{"formula": "Nb4SiC2Sb", "sg": "P-6m2", "xc": "HSE", "calculated band gap [eV]": 0.00}
{"formula": "WRuCu2", "sg": "I4/mmm", "xc": "LDA", "energy of formation [eV per atom]": 0.26}